Simulation summary

WCoNiRu (Pmmm) | r²SCAN | unscreened plasma energy of free electrons 3.99 eV | least unscreened plasma energy over polarisations 3.64 eV | lowest plasmon 16.91 eV | plasmonic quality −ε1/ε2 at 633 nm 0.08 | sunlight absorbed by an opaque piece 33 % | daylight through a 10 nm film 10 %